DFT results

TiRuRhIn in F-43m
functional: r²SCAN
electronic DOS in a window of about ±0.4 eV centered on the Fermi energy: 0.233 states/eV per atom

Sn8Ge7Si in P1
functional: HSE06
electronic DOS in a window of about ±0.4 eV centered on the Fermi energy: 0.056 states/eV per atom